Calculated properties

[HSE06] hexagonal Ti2ZnN (#194), uniaxial [1-100] strain of -1.2%: density of states within about 0.2 eV of the Fermi energy = 0.340 states/eV per atom, E_strain = 1.924 meV per atom, uniaxial stress (+ tensile, − compressive) = -3.938 GPa
[optB88-vdW] monoclinic HfNbTa2C4 (#10): density of states within about 0.2 eV of the Fermi energy = 0.334 states/eV per atom
[GGA-PBEsol] cubic TaV2Ru (#216): density of states within about 0.2 eV of the Fermi energy = 0.614 states/eV per atom, ⟨vF⟩ = 4.538 10⁵ m/s, modulus of rigidity (Hill average) = 93.07 GPa, Hill-averaged Young's modulus = 247.5 GPa, single-crystal elastic constant C11 = 416.6 GPa, single-crystal elastic constant C12 = 155.4 GPa
[LAK] tetragonal LaTiO (#129): density of states within about 0.2 eV of the Fermi energy = 0.636 states/eV per atom, spin polarisation in the vicinity of the Fermi level = -22.48 %, maximum local spin moment = 0.795 μ_B
[mBEEF] NbZr2C (Cmcm), +2% biaxial strain in the (010) plane: density of states within about 0.2 eV of the Fermi energy = 0.867 states/eV per atom
[r2SCAN-L] Ni2Ga2Sn (P-3m1), -4.5% biaxial strain in the (0001) plane, other dimensions held: density of states within about 0.2 eV of the Fermi energy = 0.242 states/eV per atom, E_strain = 58.92 meV per atom, average in-plane normal stress (+ tensile, − compressive) = -14.41 GPa
[r²SCAN] tetragonal Mo2IrNi (#123): density of states within about 0.2 eV of the Fermi energy = 0.667 states/eV per atom, ⟨vF⟩ = 4.286 10⁵ m/s, free-carrier plasma energy averaged over all directions = 6.119 eV, basal-plane Drude plasma energy ħω_p = 6.552 eV, bare c-axis plasma frequency ωp,c = 5.145 eV, ⟨ρλ⟩ (orientational average) = 8.966 10⁻¹⁶ Ω m²
[HSE12s] tetragonal Mg2PtPd (#123): density of states within about 0.2 eV of the Fermi energy = 0.191 states/eV per atom, ⟨vF⟩ = 12.73 10⁵ m/s, modulus of rigidity (Hill average) = 56.51 GPa, Hill-averaged Young's modulus = 145.6 GPa, single-crystal elastic constant C11 = 200.0 GPa, single-crystal elastic constant C12 = 57.40 GPa
[HSE06] Mo2AlC MAX phase: density of states within about 0.2 eV of the Fermi energy = 0.355 states/eV per atom
[revTPSS] CaAg2Ge2 (I4/mmm): density of states within about 0.2 eV of the Fermi energy = 0.295 states/eV per atom
[GGA-PBEsol] tetragonal Si2CGe (#115), under an applied pressure of 2.5 GPa: density of states within about 0.2 eV of the Fermi energy = 0.222 states/eV per atom, ⟨vF⟩ = 5.514 10⁵ m/s, free-carrier plasma energy averaged over all directions = 3.731 eV, basal-plane Drude plasma energy ħω_p = 4.121 eV, bare c-axis plasma frequency ωp,c = 2.790 eV, ⟨ρλ⟩ (orientational average) = 21.70 10⁻¹⁶ Ω m²
[r²SCAN] hexagonal NbCuSe2 (#186): density of states within about 0.2 eV of the Fermi energy = 0.052 states/eV per atom
[HSE12+SOC] AlB2-type zirconium boride, shear strain of +2.25% between the [11-20] and [1-100] directions: density of states within about 0.2 eV of the Fermi energy = 0.077 states/eV per atom, E_strain = 4.588 meV per atom, shear stress component = 6.478 GPa
[r²SCAN] tetragonal Ru2Rh (#139): density of states within about 0.2 eV of the Fermi energy = 0.942 states/eV per atom, ⟨vF⟩ = 5.517 10⁵ m/s, free-carrier plasma energy averaged over all directions = 8.684 eV, basal-plane Drude plasma energy ħω_p = 9.221 eV, bare c-axis plasma frequency ωp,c = 7.495 eV, ⟨ρλ⟩ (orientational average) = 4.783 10⁻¹⁶ Ω m²
[r²SCAN] hexagonal ordered ZrCuGa0.5Al0.5 (#187): density of states within about 0.2 eV of the Fermi energy = 0.731 states/eV per atom, free-carrier plasma energy averaged over all directions = 4.114 eV, basal-plane Drude plasma energy ħω_p = 3.982 eV, bare c-axis plasma frequency ωp,c = 4.365 eV, ⟨ρλ⟩ (orientational average) = 12.25 10⁻¹⁶ Ω m², ab-plane ρ × λ = 13.49 10⁻¹⁶ Ω m²
[HSE06] tetragonal ordered Sn0.25Ge0.75 (#115), (001) biaxial strain, ε∥ = +1%, ε⊥ = 0: density of states within about 0.2 eV of the Fermi energy = 0.014 states/eV per atom
[HSE06] MgPtCuSn (F-43m): density of states within about 0.2 eV of the Fermi energy = 0.206 states/eV per atom, ⟨vF⟩ = 13.52 10⁵ m/s, modulus of rigidity (Hill average) = 28.72 GPa, Hill-averaged Young's modulus = 79.67 GPa, single-crystal elastic constant C11 = 125.5 GPa, single-crystal elastic constant C12 = 113.2 GPa
[HSE06] tetragonal Ta5Fe (#123), -2.4% equibiaxial strain in (100): density of states within about 0.2 eV of the Fermi energy = 0.769 states/eV per atom, spin polarisation in the vicinity of the Fermi level = 6.46 %, maximum local spin moment = 2.453 μ_B, E_strain = 18.03 meV per atom, average in-plane normal stress (+ tensile, − compressive) = -7.254 GPa
[r2SCAN+SOC] orthorhombic SnPb3C2Ge2 (#25), (001) biaxial strain, ε∥ = +1.6%, ε⊥ = 0: density of states within about 0.2 eV of the Fermi energy = 0.247 states/eV per atom, E_strain = 5.292 meV per atom, average in-plane normal stress (+ tensile, − compressive) = 2.097 GPa
[HSEsol] tetragonal LuY3Ag2 (#123): density of states within about 0.2 eV of the Fermi energy = 0.829 states/eV per atom
[mBEEF] rutile ruthenia, -1.5% equibiaxial strain in (001): density of states within about 0.2 eV of the Fermi energy = 0.458 states/eV per atom, E_strain = 7.019 meV per atom, average in-plane normal stress (+ tensile, − compressive) = -6.992 GPa
[HSE06] trigonal CsLiZnF6 (#149): density of states within about 0.2 eV of the Fermi energy = 0.883 states/eV per atom
[GGA-PBEsol] orthorhombic Ti4ZnPd (#65) (remark: doubtful: the average over energy may be far from the value at the Fermi level itself, and can even change the other way): density of states within about 0.2 eV of the Fermi energy = 0.652 states/eV per atom
[HSEsol] trigonal HfMoS3Te (#156): density of states within about 0.2 eV of the Fermi energy = 0.228 states/eV per atom
[GGA-PBEsol] tetragonal Nb2Pt (#129): density of states within about 0.2 eV of the Fermi energy = 0.801 states/eV per atom, modulus of rigidity (Hill average) = 62.76 GPa, Hill-averaged Young's modulus = 171.7 GPa, single-crystal elastic constant C11 = 279.9 GPa, single-crystal elastic constant C12 = 198.0 GPa, single-crystal elastic constant C13 = 160.2 GPa
[SCAN] tetragonal MoFe3Si2 (#123), +1.6% strain along [001], no Poisson relaxation: density of states within about 0.2 eV of the Fermi energy = 0.428 states/eV per atom
[rVV10] monoclinic VOCl (vanadium oxymonochloride) (#12): density of states within about 0.2 eV of the Fermi energy = 0.441 states/eV per atom, spin polarisation in the vicinity of the Fermi level = 100 %
[HSE06] tetragonal PdNiSi (#129): density of states within about 0.2 eV of the Fermi energy = 0.108 states/eV per atom, modulus of rigidity (Hill average) = 77.19 GPa, Hill-averaged Young's modulus = 205.5 GPa, single-crystal elastic constant C11 = 251.9 GPa, single-crystal elastic constant C12 = 187.2 GPa, single-crystal elastic constant C13 = 149.8 GPa
[HSE06] tetragonal ZrHf2Ru3 (#123), constrained to the ZrTi2Ru3 lattice: density of states within about 0.2 eV of the Fermi energy = 0.182 states/eV per atom
[SCAN] trigonal NiAuPb2 (#164), -2.4% equibiaxial strain in (10-10): density of states within about 0.2 eV of the Fermi energy = 0.481 states/eV per atom, ⟨vF⟩ = 7.918 10⁵ m/s
[LDA] trigonal Hf2PtTe6 (#164): density of states within about 0.2 eV of the Fermi energy = 0.288 states/eV per atom
[GGA-PBEsol] orthorhombic TiNbNi (#69): density of states within about 0.2 eV of the Fermi energy = 1.037 states/eV per atom, modulus of rigidity (Hill average) = 55.37 GPa, Hill-averaged Young's modulus = 150.8 GPa, free-carrier plasma energy averaged over all directions = 3.047 eV, ⟨ρλ⟩ (orientational average) = 12.84 10⁻¹⁶ Ω m², Poisson's ratio from the Hill-averaged bulk and shear moduli = 0.361